First-principles data

crystal & symmetry & functional & bulk modulus [GPa] \\
\hline
ZrCu2Ga2 & I4/mmm & GGA-PBEsol & 134 \\
AlZr$_{6}$Mg & #123 & HSE06 hybrid DFT & 92 \\